Computed values

At the GGA-PBE level, an atomically thin sheet of SnCrTe₃ shows an electron affinity of 4.59 eV.